Simulation summary

Q: What does hybrid DFT (HSE06) give for lithium replacing gallium complexed with hydrogen in an interstitial position in β-gallia (charge 0, spin 1/2, on the Ga site with 4 O at a mean 1.84 Å, about C1 symmetry, nucleus: H with 1 O at 0.97 Å, part of the defect, 3.36 Å from the atom with the most spin)?
A: The isotropic hyperfine constant a of the ¹H nucleus is -0.29 MHz, the ¹H anisotropic hyperfine constant b (A∥ = a + 2b) is 1.70 MHz and the local spin population from Voronoi analysis is 0.000 electrons.

Q: What does r²SCAN on HSE06 geometries give for nickel replacing titanium in anatase (titania) (charge +1, spin 1/2, about Cs symmetry, nucleus: O with 1 Ni at 1.84 Å and 2 Ti at 1.95 to 1.97 Å, 3.65 Å from the atom with the most spin) (remark: a lower, rearranged state exists; in a test radical the isotropic part was over 25% off the all-electron value)?
A: The isotropic hyperfine parameter a for ¹⁷O is 6.27 MHz and the ¹⁷O dipolar hyperfine coupling T (A∥ = a_iso + 2T) is 3.36 MHz.

Q: What does PBE0-D3(BJ)/SMD//B3LYP-D4 give for aqueous Ga-As scission with HCl as the etching species (Ga(OH)2(H2O)-AsH2 cluster for GaAs) (3 more explicit waters, c(etchant) = 1 mol/L, etchant preassembled, direct reaction with no adduct, alternative to the lowest route found) (remark: this method missed its lab check; the metal has fewer neighbors than in many solids, so may react far more easily than its film; the metal may hold too few waters; ωB97M-V's barriers on metals are below measured ones)?
A: The free energy of activation ΔG_act (25 °C, max. rise from reactants or any prior minimum) is 80.7 kJ mol⁻¹.

Task: estimate the ωB97M-V/SMD//B3LYP-D4 result for the aqueous hydrolysis of the germanium model compound Ge(OH)F2-GeH3 at the Ge-Ge bond (associative route in pure H₂O, 3 explicit waters in addition to the reactants) (remark: this method missed its lab check; ωB97M-V's barriers for Ge and SiGe are far above those from measured etch rates).
Answer: ΔE‡_elec(gas) contribution to ΔG‡ (25 °C) 129.9 kJ mol⁻¹, implicit solvation term in ΔG‡ (25 °C) 2.3 kJ mol⁻¹, zero-point vibrational energy (ZPVE) contribution to the Gibbs energy of activation at 25 °C 1.1 kJ mol⁻¹, thermal enthalpy term ΔH‡_therm of the Gibbs energy of activation at 25 °C -3.3 kJ mol⁻¹ and contribution of the entropy of activation to ΔG‡ at 25 °C (−TΔS‡) 50.0 kJ mol⁻¹